{"formula": "ordered Rb0.5Na0.5H", "sg": "Amm2, #38", "xc": "r2SCAN meta-GGA", "remark": "doubtful: the cell and its end members may not have kept one structure", "enthalpy of mixing ΔH_mix from the P63/mmc end members NaH and RbH [meV/atom]": 54.62}